According to r²SCAN, BaIrPdO6 (P312) (-1.6% biaxial strain in the (0001) plane) has a largest spin moment on one atom of 1.218 μB, an energy relative to the unstrained cell of 4.859 meV/atom and a mean in-plane stress, positive in tension of -3.251 GPa.
At the PBEsol level, Mg2ZnCdTe4 (Pm) (+1.2% biaxial strain in the (001) plane) shows a static permittivity of 9.7.
At the rev-vdW-DF2 level, hexagonal CdBaPH (P63mc, No. 186) shows a theoretical band gap of 1.07 eV.
At the vdW-DF-C09 level, SrTa2Pt2 (I4/mmm) (remark: doubtful: it includes the strain energy of another functional's geometry) shows an energy of formation of -0.31 eV/atom.
According to PET-MAD-S 1.6 (machine-learned potential), monoclinic Al2In4NSbAs4 (Pm, No. 6) (remark: without LO-TO splitting) has a top optical phonon of 491 cm-1.
According to HSE06, monoclinic MoLaO4 (C2/c, No. 15) has an energy of formation of -2.71 eV/atom.
At the PBEsol level, Cs3TaS2Se2 (Fmm2) (remark: doubtful) shows a hole mass (harmonic mean over directions) of 2.215 m_e.
At the SevenNet-l3i5+D3(BJ) (machine-learned potential) level, triclinic Zn6S2Te3Se (P1, No. 1) shows a shear modulus (Hill average) of 20.15 GPa, a Young's modulus (Hill average) of 54.55 GPa, a Poisson's ratio (Hill average) of 0.354, a longitudinal speed of sound in a polycrystal of 4.118 km/s, a transverse speed of sound in a polycrystal of 1.958 km/s and an elastic Debye temperature of 226.8 K.
Experimentally, CdGeAs2 (I-42d) has a = 5.943, c = 11.217 Å (tetragonal) and a density of 5.6 g/cm³ (crystalline state). At the PBEsol level, chalcopyrite cadmium germanium arsenide (I-42d, No. 122) shows a lattice constant a of 5.942 Å, a lattice constant c of 11.31 Å, a density of 5.569 g/cm³ and a mean distance to the nearest neighbour of 2.491 Å.
According to LDA, rhombohedral BiAlCdS (R3m, No. 160) has an elastic constant C44 of 17.76 GPa, a Poisson's ratio (Hill average) of 0.327, a longitudinal speed of sound in a polycrystal of 3.719 km/s, a transverse speed of sound in a polycrystal of 1.885 km/s and an elastic Debye temperature of 209.3 K.
At the HSE06 level, orthorhombic CdPb3SeTe3 (Amm2, No. 38) shows an energy of formation of -0.48 eV/atom.
According to MACE-MPA-0 (machine-learned potential), AgAlS2 (P42/m) has an energy of formation of -0.71 eV/atom.
At the r²SCAN level, tetragonal InCd2AgS4 (I-42m, No. 121) ((001)-plane biaxial strain: -1.5%) (remark: without LO-TO splitting) shows a top optical phonon of 317 cm-1.
At the HSE06 level, cubic ZnSc3C (Pm-3m, No. 221) shows a density of states within about 0.4 eV of the Fermi level of 0.665 states/eV per atom and a highest zone-centre vibration of the computed cell of 503.3 cm⁻¹.
According to PET-OMat-S (machine-learned potential), rhombohedral AgCuLa2 (R3m, No. 160) has a volume of 29.5 Å³/atom.
According to r²SCAN, La3Zn2Ga (P4/mmm) has a volume of 26.6 Å³/atom.
At the HSE06 level, rhombohedral In2Te (R-3m, No. 166) (pressure: 6 GPa) shows a volume of 26.8 Å³/atom.
At the MACE-MPA-0 (machine-learned potential) level, monoclinic La2Ba2O5 (C2/m, No. 12) shows a lowest optical phonon at the zone centre (negative if imaginary) of 69.61 cm⁻¹.
At the rev-vdW-DF2 level, orthorhombic PtAuMoTa (Pmmm, No. 47) shows a transverse speed of sound in a polycrystal of 2.452 km/s and an elastic Debye temperature of 322.8 K.
At the PBEsol level, orthorhombic LaWN3 (lanthanum tungsten nitride) (Cmcm, No. 63) shows an energy of formation of -1.02 eV/atom.
According to PBEsol+DMFT, hexagonal MoYB4 (P6/mmm, No. 191) has a largest lasting moment of a d shell in the paramagnet of 0.079 μB, a largest instantaneous moment of a d shell of 1.738 μB and a mass enhancement of the quasiparticles of 1.065.
At the OFR2 level, tetragonal InV2 (I4/mmm, No. 139) shows a density of states within about 0.2 eV of the Fermi level of 0.675 states/eV per atom and a mean Fermi velocity of 3.577 10⁵ m/s.
According to OFR2, cubic Co3Ni (Pm-3m, No. 221) has an energy of formation of -0.01 eV/atom.
According to LDA, PbZn4S4Te (R3m) has a density of states within about 0.2 eV of the Fermi level of 0.143 states/eV per atom.
At the LAK level, Ru3Si (Fm-3m) shows a volume of 14.2 Å³/atom.
According to HSE06, Ti2IrAl5 (C222) (remark: doubtful: it includes the strain energy of another functional's geometry) has an energy of formation of -0.55 eV/atom.
According to HSE12s, orthorhombic Ru5Ta (Cmmm, No. 65) has a density of states within about 0.2 eV of the Fermi level of 0.718 states/eV per atom, a shear modulus (Hill average) of 160.7 GPa, a Young's modulus (Hill average) of 414.5 GPa, a Poisson's ratio (Hill average) of 0.290, a longitudinal speed of sound in a polycrystal of 6.306 km/s and a transverse speed of sound in a polycrystal of 3.432 km/s.
According to HSE06, rhombohedral MgCd4S4Se (R3m, No. 160) (under biaxial strain of +2.4% in the (11-20) plane, other dimensions fixed) has a theoretical smallest direct gap of 1.657 eV.
At the mBEEF level, ZrPd2Zn3 (P4mm) (remark: doubtful: it includes the strain energy of another functional's geometry) shows an energy of formation of -0.46 eV/atom.
According to HLE16, monoclinic TlKRb2I4 (P2/m, No. 10) (remark: doubtful) has a mean electron mass of 0.83 m_e.
According to MS2, AlB2-type NbB2 (P6/mmm) (+0.8% biaxial strain in the (10-10) plane) has a volume of 9.3 Å³/atom.
According to LDA, rhombohedral CdYNS (R-3m, No. 166) has a mean electron mass of 0.18 m_e.